{"compound": "gaseous SiF(OMe)2", "system": "name: fluorodimethoxosilicon", "method": "G0W0@ωB97X-D3(BJ)//ωB97X-D3(BJ)", "remark": "not checked against measurements", "binding energy of occupied level 19 counted down from the HOMO, degenerate levels counted once [eV]": 36.9}